DFT results

Crystal & Space group & Case & Theory & Work function [eV] \\
\hline
Ni3Cu & R-3m & (11-20) surface, 3.7 Å film & PBEsol & 4.57 \\